| Compound | Space group | Case | Theory | Remark | Result |
|---|---|---|---|---|---|
| MnTa2S4Se2 | P3m1 | vanadium incorporated on the Ta sublattice (site 1 of 2), 1 out of 8 | DFT-HSE06 | not the ground state; doubtful: the cells may differ in a second way, such as a distortion that only some of them made, so their differences needn't come from the stated change | DOS within ~0.4 eV of EF 0.219 states/eV per atom; spin polarization P close to the Fermi level 36.84 %; total spin moment ms of the cell 15.89 μ_B |
| U2MoWN8 | I4/mmm | - | HSEsol | - | DOS within ~0.4 eV of EF 0.234 states/eV per atom |
| LaPdNi3B | P6/mmm | - | WC | - | DOS within ~0.4 eV of EF 0.462 states/eV per atom |
| ZrFeCoGa | F-43m | neutral Co-on-Zr antisite, 32-atom cell | DFT (LDA) | - | DOS within ~0.4 eV of EF 0.773 states/eV per atom; spin polarization P close to the Fermi level -7.16 %; total spin moment ms of the cell 2.322 μ_B; highest spin magnetic moment among all atomic sites 1.177 μ_B |